We ran r2SCAN on HSE06 geometries on the point defect As_Ga in GaN (charge +1, spin 1/2, about C3v symmetry, nucleus: Ga with 4 N at 1.93 to 1.99 Å, 5.17 Å from the atom with the most spin, mean of 3 alike) (remark: this charge is never the stable one; the isotropic part lacks core polarization; in a test radical the isotropic part was over 25% off the all-electron value) and found that its isotropic ⁶⁹Ga hyperfine coupling a is 35.8 MHz and its axial ⁶⁹Ga hyperfine coupling b (A∥ = a + 2b) is 3.67 MHz.

When N on O's site next to a vacancy of In in InGaZnO4 [P2/m] (Ga and Zn ordered in rows, charge 0, spin 1, on the In site with 6 O at a mean 2.19 Å and the O site with 1 Ga and 3 In at a mean 2.15 Å, about C1 symmetry, nucleus: Ga with 5 O at 1.86 to 2.09 Å, 4.49 Å from the atom with the most spin) is calculated with r2SCAN on HSE06 geometries (remark: the isotropic part lacks core polarization; in a test radical the isotropic part was over 25% off the all-electron value), the isotropic ⁶⁹Ga hyperfine coupling a is -2.38 MHz and the axial ⁶⁹Ga hyperfine coupling b (A∥ = a + 2b) is 0.17 MHz.